Simulation summary

Calculations on magnesium and niobium co-doped tetragonal-phase ZrO₂ (P42/nmc), at 6.25% and 12.5% of cation sites, respectively (stress-free, one quasi-random Zr26Nb4Mg2O64 cell) with r2SCAN+rVV10 yield a Bader charge of Nb (average) of 2.87 e, a Bader charge of Zr (average) of 2.69 e, a Bader charge of Mg (average) of 1.77 e and a Bader charge of O (average) of -1.33 e.